Crystal & Space group & Case & Theory & Remark & Result \\
\hline
a single Ni adatom on Ir(111) under 1.5% of biaxial tension & - & - & transition-state theory on RPBE with r2SCAN+rVV10's prefactor & not checked against measurements; functionals disagree on its spin & single-path hopping rate in the most favourable direction at 25 °C 3.5e+08 s⁻¹; single-path hopping rate in the most favourable direction at 100 °C 2.2e+09 s⁻¹; single-path hopping rate in the most favourable direction at 250 °C 1.8e+10 s⁻¹; single-path hopping rate in the most favourable direction at 400 °C 5.6e+10 s⁻¹ \\
amorphous phase of In-Ga-Zn-O with 1:4:1 cation stoichiometry & - & Zn atom (bonded to 4 O; 3.71 Å from the defect) at interstitial H (charge -1; as H on metal; nearest metals Ga at 1.6 Å, Ga at 1.6 Å, Ga at 2.5 Å, Ga at 3.1 Å and Ga at 3.3 Å) & DFT (r2SCAN) & not checked against measurements; a learned potential made the glass; usually not the lowest form at this charge; includes a lasting rearrangement of the glass; without the cell's charged background, about 0.2 eV higher per unit of positive charge; with the core hole its sign may differ & initial-state Zn 1s core-level binding energy shift relative to the Zn average in the defect-free film 0.34 eV; initial-state Zn 1s core-level binding energy shift relative to the same atom in the defect-free structure 0.06 eV \\
silicon-I & - & bismuth–nitrogen defect pair ($\mathrm{Bi_{Si}}$–$\mathrm{N_{i}}$), in its lowest form at each charge & DD-r2SCAN & - & relaxation volume at charge +2, Fermi level at the top of the valence band 22.5 Å³; relaxation volume in charge state +2 with the Fermi level at the conduction band minimum 17.1 Å³; minimum dE_f/dε over defect orientations for biaxial tensile strain in the (001) plane, q = +2, E$_{F}$ at the VBM -258 meV/%; max. slope of formation energy vs. (001) biaxial tensile strain across orientational variants of the defect, q = +2, E$_{F}$ = VBM -12 meV/%; strain sensitivity of the defect formation energy under [110] uniaxial tensile stress, signed minimum over orientations (q = +2, Fermi level at VBM) -144 meV/%; strain coefficient of the formation energy (tension positive) for uniaxial loading along [110] with free lateral relaxation, most positive over orientations, charge +2, Fermi level at E$_{V}$ 64 meV/% \\
a single Zr adatom at a close-packed step of fcc Co(100) & - & - & r2SCAN+rVV10 & this method missed its lab check on metal adatoms & adsorption energy at the step foot, relative to the free atom (negative = bound) -6.458 eV \\
bare Mo(110) & - & band of the umbrella of CH3 bonded to C (2 modes per cell) at the reacting site after the step AlMe2(OiPr) → AlMe(OiPr)* + Me*, 1.1 nm² cell & DFT (PBEsol) & such values missed their lab check in r2SCAN+rVV10; the product may have lower forms & intensity-weighted band center in the harmonic approximation 1332 cm⁻¹ \\
4H-silicon carbide & - & vacancy–hydrogen defect pair ($\mathrm{V_{Si}}$–$\mathrm{H_{i}}$), on the hexagonal site of Si, net spin 1 μB at charge 0 and 2 μB at charge -1 & DFT (r2SCAN) & may be a broken-symmetry spin state; the spin is unsure; such values missed their lab check & reorganization energy in charge state 0, from the optimized geometry of charge state -1 0.25 eV; Huang–Rhys S of the final charge state 0 after a vertical transition at the geometry of charge state -1 3.6; effective vibrational quantum ħΩ at charge 0 along the generalized coordinate Q between charge states 0 and -1 55 meV; reorganization energy in charge state -1, from the optimized geometry of charge state 0 0.25 eV; Huang–Rhys S of the final charge state -1 after a vertical transition at the geometry of charge state 0 3.7; effective vibrational quantum ħΩ at charge -1 along the generalized coordinate Q between charge states 0 and -1 56 meV \\
CH$_{3}$CH$_{2}$OH(ads) → CH$_{3}$CHOH(ads) + H(ads) on Rh(111) at a CH$_{2}$CHCH$_{2}$ precoverage of 3.0 nm⁻² & - & 1.01 nm² cell & harmonic transition-state theory on RPBE//rev-vdW-DF2 & the reactant is unbound in this method, so this means little & log₁₀ of the forward rate constant k$_{f}$ (s⁻¹) at 200 °C 1.5; log₁₀ of the forward rate constant k$_{f}$ (s⁻¹) at 300 °C 3.3; log₁₀ of the forward rate constant k$_{f}$ (s⁻¹) at 400 °C 4.5 \\
hydroxylated Al$_{2}$O$_{3}$(0001) of the α phase, with 15.3 bridging OH groups per nm² & - & reaction O-InMe2* + H2O → O-InMe(OH)* + CH4 (co-reactant's ligand exchange; following O-H* + InMe3 → O-InMe2* + CH4; the grafted In is bonded to one O and one OH of the surface), 1.37 nm² cell & transition-state theory on HSE06-D3(BJ)//r2SCAN+rVV10 & r2SCAN+rVV10 missed its lab check on barriers & base-10 logarithm of the forward reaction rate constant (s⁻¹) from the adsorbed complex at 300 °C 4.7; base-10 logarithm of the forward reaction rate constant (s⁻¹) from the adsorbed complex at 400 °C 6.0 \\
bare Ni(111) surface & - & ordered monolayer of the amine C8H19N (R-NH2 → RNH2*, R = octyl), 5.5 molecules per nm², 2 per cell & rev-vdW-DF2 & not checked against measurements & work function of the bare surface 5.38 eV \\
monoclinic hafnium oxide & - & scandium–titanium defect pair ($\mathrm{Sc_{Hf}}$–$\mathrm{Ti_{Hf}}$), charge 0, spin 1/2, about C1 symmetry, nucleus: Sc with 7 O at 2.12 to 2.32 Å, part of the defect, 2.19 Å from the atom with the most spin & r2SCAN on HSE06 geometries & not checked against measurements; a lower, rearranged state exists & C$_{Q}$(⁴⁵Sc) 14.6 MHz \\
α-quartz SiO2 & P3221 & Sn on Si's site next to Zr on Si's site, charge +1, spin 1/2, about C1 symmetry, nucleus: Si with 4 O at 1.59 to 1.63 Å, 3.71 Å from the atom with the most spin & r2SCAN on HSE06 geometries & - & spin density integrated over the atom's Voronoi cell 0.000 electrons \\
polar orthorhombic (Pca21) HfO2 with Al on 3.12% of the cation sites, Y on 3.12% of the cation sites and compensating vacancies on 1.56% of the O sites & - & stress-free, one quasi-random Hf30AlYO63 cell, uniform polarization reversal with the polar and spacer layers swapping roles & r2SCAN+rVV10 & another path to the same state is lower & V‡ per cation site 35.26 Å³; calculated energy gap (at the transition state) 4.3 eV \\
wurtzite indium nitride & - & carbon atom occupying a nitrogen lattice site ($\mathrm{C_{N}}$), neutral, 1 unpaired electron, 1e20 defects/cm³, averaged over directions & HSE06 (partly with r2SCAN force constants) + T-matrix and Boltzmann transport & the same calculation in r2SCAN missed its lab check; leaves out scattering by the defect's spin or reorientation; rough, as its electronic state depends on the k-points & decrease in the lattice contribution to the thermal conductivity at 300 K 63 %; defect contribution to the thermal resistivity at 300 K 13 m K/kW \\
amorphous InGaZnO$_{4}$ surface carrying 6.9 × 10¹⁴ OH/cm² & - & band of the In-O stretch of OH bonded to In and Zn (mixed with the Al-O stretch of O bonded to Al, Ga and In; Ga-O stretch of O bonded to Al, Ga and In; 2 modes per cell) at the reacting site after the step O-H* + O-AlMe2* → (O)2AlMe* + CH4 (earlier: AlMe3 monomer binds at O-H and loses Me as CH4), 1.2 nm² cell & rev-vdW-DF2 & such values missed their lab check in r2SCAN+rVV10; one small patch, and a learned potential made the glass; the product may have lower forms & intensity-weighted band center in the harmonic approximation 458 cm⁻¹ \\
gaseous V(SH)3 & - & name: tris(sulfanyl)vanadium & binary-encounter-Bethe (BEB) theory on Hartree-Fock orbitals with an ωB97M-V threshold & not checked against measurements; its ionization threshold is unsure & electron-impact total ionization cross section (TICS) at 10 eV 0.0417 Å² \\
Si on Hf's site near the interface of amorphous HfO2 on amorphous In3GaZn2O8 & - & 2.5 Å into the amorphous HfO2 from interface 1, at a site bonded to 8 O & hybrid DFT (HSE06) & one site in one model & total spin magnetisation in charge state +1 1 Bohr magnetons; shortest bond length of the Si atom, to O, charge state +1 1.622 angstrom; IAO-based partial atomic charge on Si at total charge +1 1.66 e; largest local magnetic moment by Hirshfeld analysis, on O, charge state +1 0.56 Bohr magnetons \\
HfF$_{4}$(100) slab & - & ligand transfer F* + BCl3 → Cl* + BFCl2, which hands Cl to a top Hf atom (originally bonded to 6 F), 1.52 nm² cell & r2SCAN+rVV10 & not checked against measurements & energy of the lowest-energy bound state located relative to the separated reactants -1.10 eV; ΔE from the most strongly bound state found to the isolated products 0.73 eV \\
CH$_{3}$CH$_{2}$I* dissociation to CH$_{3}$CHI* + H* at the (111) surface of platinum & - & - & harmonic transition-state theory on optB88-vdW//rev-vdW-DF2 & the same calculation in rev-vdW-DF2 missed its lab check on barriers & log₁₀ of the forward rate constant k$_{f}$ (s⁻¹) at 200 °C 2.4; log₁₀ of the forward rate constant k$_{f}$ (s⁻¹) at 300 °C 4.2; log₁₀ of the forward rate constant k$_{f}$ (s⁻¹) at 400 °C 5.5; log10 k$_{b}$ (s⁻¹ per site, unit coverages) at 300 °C 2.3; log10 of the reactive sticking probability at 300 °C -2.0 \\
attack of OH⁻(aq) that breaks the Ti–O bond of Ti(OH)$_{3}$-OSi(OH)$_{3}$ (a cluster representing titanium silicate) & - & 3 further explicit waters, etchant at 1 mol/L, hydrolysis & B3LYP-D4/C-PCM & this method missed its lab check; the vibrations don't confirm a saddle; the metal has fewer neighbors than in many solids, so may react far more easily than its film; the metal may hold too few waters; ωB97M-V's barriers on metals are below measured ones; forms with a further bridge, which can be much lower, were left out & rise in G at 25 °C evaluated between the same two points as the ωB97M-V barrier 38.6 kJ mol⁻¹ \\
gaseous InMe2(OH2) & - & name: aquadimethylindium & binary-encounter-Bethe (BEB) theory on G0W0 levels//ωB97X-D3(BJ) & not checked against measurements & electron-impact total ionization cross section (TICS) at 50 eV 13.7 Å²; electron-impact total ionization cross section (TICS) at 70 eV 14.3 Å²; electron-impact total ionization cross section (TICS) at 100 eV 13.9 Å²; electron-impact total ionization cross section (TICS) at 200 eV 11.2 Å²; electron-impact total ionization cross section (TICS) at 500 eV 6.75 Å²; electron-impact total ionization cross section (TICS) at 1000 eV 4.15 Å² \\
ligand exchange between [Ge(H$_{3}$SiO$_{4}$)(OH)$_{4}$]⁻ and H$_{4}$SiO$_{4}$ yielding [Ge(H$_{3}$SiO$_{4}$)$_{2}$(OH)$_{3}$]⁻ and H$_{2}$O in aqueous solution & - & ligand, in any protonation state: silicate & DLPNO-CCSD(T)/CBS//B3LYP-D4 plus ωB97M-V/SMD solvation with no outer waters & not checked against measurements, and ωB97M-V/SMD's mean absolute error on binding constants is 9.3 log units & decimal logarithm of the equilibrium constant K at 25 °C 0.5 \\
tetragonal hafnium silicate & I4$_{1}$/amd & germanium atom occupying a hafnium lattice site ($\mathrm{Ge_{Hf}}$), charge +1, spin 1/2, about C1 symmetry, nucleus: O with 1 Si at 1.64 Å and 2 Hf at 2.15 to 2.24 Å, 2.53 Å from the atom with the most spin & PBEsol on HSE06 geometries & - & ¹⁷O Fermi contact term -11.9 MHz; anisotropic ¹⁷O hyperfine coupling constant b (A∥ = a + 2b) -21.1 MHz; ¹⁷O quadrupole coupling constant 1.90 MHz; spin density integrated over the atom's Voronoi cell 0.133 electrons \\
bare Ag(111) surface & - & ordered monolayer of the phosphonic acid C12H24F3O3P (R-PO(OH)2 → RPO3H* + ½ H2, R = 12,12,12-trifluorododecyl), 4.63 molecules per nm², 1 per cell & rev-vdW-DF2 & not checked against measurements & energy of reaction per attached molecule starting from the unfunctionalised substrate and the gas (negative if downhill) -2.01 eV; monolayer formation energy per unit area from the uncoated surface and the gas (negative if favourable) -9.3 eV/nm²; work function of the bare surface 4.77 eV \\
amorphous phase of In-Ga-Zn-O with 10:1:1 cation stoichiometry & - & O atom (neighbours In at 2.12 Å (which has 6 O), In at 2.15 Å (5 O), In at 2.20 Å (6 O), In at 2.27 Å (5 O)), defect-free, quenched sample 7, 1 eV broadening, energy scale calibrated to ZnO's measured peak & r2SCAN with a full core hole & not checked against measurements; a learned potential made the glass & O K-edge σ$_{abs}$ at peak 1 of 2 1.19 Mb; X-ray absorption cross-section σ at the 2nd of 2 O K-edge peaks 0.73 Mb \\